Simulation summary

At the optB88-vdW//rev-vdW-DF2 level, Rh(acac)(CO)$_2$ on Rh(111) at a precoverage of 11.4 Al per nm² (1.57 nm² cell, acac: acetylacetonate) (remark: the same calculation in rev-vdW-DF2 missed its lab check on clean surfaces; the surface itself rearranges; a bond is so stretched that an adsorbate may be little more than its pieces; it may split as it lands; the layer has a lower arrangement that the search missed; the search may have missed a lower arrangement of the layer) shows an adsorption energy (negative if bound) of -4.35 eV. At the r2SCAN+rVV10//rev-vdW-DF2 level, Ir(EtCp)(chd) adsorbed on Ir(211) precovered with 7.7 O per nm² (1.82 nm² cell, chd: 1,3-cyclohexadiene) (remark: the same calculation in rev-vdW-DF2 missed its lab check on clean surfaces; an adsorbate's ring lies on the surface, and has nearly left its metal) shows an adsorption energy (negative if bound) of -3.32 eV and a change in adsorption energy from the clean surface (positive if weaker) of 2.36 eV. At the r2SCAN+rVV10//rev-vdW-DF2 level, Mo(PhMe)2 adsorbed on Mo(110) precovered with 9.1 H per nm² (1.75 nm² cell) (remark: the same calculation in rev-vdW-DF2 missed its lab check on clean surfaces) shows an adsorption energy (negative if bound) of -1.98 eV and a change in adsorption energy from the clean surface (positive if weaker) of 0.36 eV. According to optB88-vdW//rev-vdW-DF2, Ru(hfac)2(CO)2 adsorbed on Ru(0001) precovered with 5.0 H per nm² (1.59 nm² cell, hfac: hexafluoroacetylacetonate) (remark: the same calculation in rev-vdW-DF2 missed its lab check on clean surfaces; the search may have missed a lower arrangement of the layer) has an adsorption energy (negative if bound) of -3.23 eV and a change in adsorption energy from the clean surface (positive if weaker) of 0.25 eV.